Simulation summary

When orthorhombic PrRuSn (#62) is calculated with r2SCAN, the reflectivity for light of wavelength 450 nm is 49 %, the reflectivity for light of wavelength 550 nm is 47 %, the reflectivity for light of wavelength 633 nm is 46 % and the reflectivity for light of wavelength 650 nm is 47 %.
When tetragonal BaMg₂IrGe (#123) is calculated with r2SCAN, the intraband plasma frequency is 2.80 eV, the rms Fermi velocity ⟨v_F²⟩^(1/2) is 4.19 ×10⁵ m/s, the ρ0 × λ is 28.4 ×10⁻¹⁶ Ω m², the minimum plasma energy ħω_p is 2.43 eV, the highest plasma frequency ωp in any direction is 3.42 eV and the ρ0λ along the best axis is 20.4 ×10⁻¹⁶ Ω m².
We ran r2SCAN on CaHfTiPt2 (I-4m2) and found that its Hf 5d electron count per atom (filled states) is 3.2, its DOS-weighted average of E − EF over occupied Hf 5d states is -2.82 eV, its Ti 3d electron count per atom (filled states) is 2.9, its DOS-weighted average of E − EF over occupied Ti 3d states is -2.14 eV, its Pt 5d electron count per atom (filled states) is 8.9 and its DOS-weighted average of E − EF over occupied Pt 5d states is -4.40 eV.
We ran r2SCAN on monoclinic RhPd₅Pt₄ (#12) and found that its stiffness matrix element C44 is 88.5 GPa, its stiffness matrix element C55 is 85.8 GPa, its stiffness matrix element C66 is 49.8 GPa, its stiffness matrix element C15 is -8.9 GPa, its stiffness matrix element C25 is -12.2 GPa and its stiffness matrix element C35 is 19.8 GPa.
When monoclinic K₂Au₂ThSe₄ (#12) is calculated with r²SCAN+rVV10, the ⟨q_Bader⟩(K) is 0.81 e, the ⟨q_Bader⟩(Au) is -0.12 e, the ⟨q_Bader⟩(Th) is 2.20 e and the ⟨q_Bader⟩(Se) is -0.89 e.
We ran r2SCAN on orthorhombic SrSc₄O₆ (#63) and found that its volume-normalized absorption cross section of a small nanosphere in water (400–700 nm) is 21 μm²/μm³ and its volume-normalized absorption cross section of a small nanosphere in water (700–1350 nm) is 29 μm²/μm³.
When monoclinic MnPd₃Au (#15) is calculated with r2SCAN, the Mn 3d electron count per atom (filled states) is 5.4, the DOS-weighted average of E − EF over occupied Mn 3d states is -3.18 eV, the Pd 4d electron count per atom (filled states) is 9.4, the DOS-weighted average of E − EF over occupied Pd 4d states is -2.49 eV, the Au 5d electron count per atom (filled states) is 9.7 and the DOS-weighted average of E − EF over occupied Au 5d states is -4.50 eV.
When trigonal KBaCrCl₆ (#163) is calculated with r²SCAN+U+rVV10 shifted to the HSE06 gap, the refractive index for 589 nm light polarised normal to the c axis is 1.77 and the refractive index along the c axis at 589 nm is 1.74.
We ran r²SCAN shifted to the HSE06 gap on monoclinic Rb₃LaV₂O₈ (#11) and found that its photon energy at which the direct absorption coefficient reaches 1 μm⁻¹ is 5.38 eV, its calculated energy difference ΔE (absorption onset minus band gap) is 0.05 eV, its photon energy at which the direct absorption coefficient reaches 10 μm⁻¹ is 5.49 eV, its direct optical absorption coefficient α at λ = 589 nm is 0.00 per μm and its ideal solar conversion efficiency of a 0.5 micron thick PV cell without phonon-assisted absorption is 0.0 %.
We ran r2SCAN on CaLa6Zn5 (Cmmm) and found that its free-carrier plasma energy without interband screening is 2.33 eV, its smallest principal Drude plasma energy ħω_p is 2.16 eV, its lowest-energy plasmon is 11.46 eV, its −ε1/ε2 at 633 nm is 0.46, its solar absorptance αs (opaque) is 36 % and its light transmittance τv of a 10 nm layer is 25 %.
We ran r²SCAN shifted to the HSE06 gap on rhombohedral CaMgSc₄S₈ (#160) and found that its refractive index for 589 nm light polarised normal to the c axis is 2.50 and its refractive index along the c axis at 589 nm is 2.41.
When tetragonal Ca₂MnIr₄P₃ (#115) is calculated with r2SCAN, the largest magnetic moment from the spin density integrated over an atomic sphere is 3.34 Bohr magnetons.